Computed values

Q: What does PBE give for AlTaO4(001) in No. 13 (4.9 Å slab)?
A: The calculated band gap is 2.72 eV.

Task: estimate the HSE06+D3(BJ) result for Lu4S5O(100) in No. 5 (4.9 Å slab).
Answer: calculated band gap 3.22 eV